Task: estimate the DFT (r2SCAN) result for TiOsP in #189.
Answer: total magnetic moment per atom 0.00 μ_B/atom

Task: estimate the DFT (r2SCAN) result for CaCo2Ni3 in #191.
Answer: maximum local magnetic moment 1.98 Bohr magnetons, Js 0.78 T, absolute value of the spin polarization at EF 84 % and energy gain of the FM state over the most stable alternative spin configuration 10 meV per magnetic atom

Q: What does DFT (r2SCAN) give for CrWO3(OH)3 in #146?
A: The maximum local magnetic moment is 2.38 Bohr magnetons, the Js is 0.00 T and the energy gain of the FM state over the most stable alternative spin configuration is -4 meV per magnetic atom.

Task: estimate the DFT (PBE) result for GdYb2Mg2 in #139.
Answer: maximum local magnetic moment 7.21 Bohr magnetons, Js 0.00 T, absolute value of the spin polarization at EF 0.0 % and energy gain of the FM state over the most stable alternative spin configuration -4 meV per magnetic atom